formula  symmetry  system  theory  remark  result
Ba2RhAgN  P4/mmm  P-on-N substitution, 1 in every 6 substituted  BEEF-vdW  -  electronic DOS in a window of about ±0.4 eV centered on the Fermi energy 0.446 states/eV per atom
In3P2As  P6_3mc  (10-10) facet, 3.6 Å thick layer  r²SCAN  -  surface energy 0.47 J/m^2
B4CO4  I-4  -  MVS  -  average electron effective mass 0.53 m_e
ordered HfS1.5Se0.5  P2_1/m  neutral S vacancy (site 2 of 3), 24 atoms/cell  PBEsol  doubtful: the moment doesn't fit the electron count, so bands are partly filled on this k-mesh  net spin magnetization integrated over the cell 1.124 Bohr magnetons; max. atomic spin moment ms 0.156 Bohr magnetons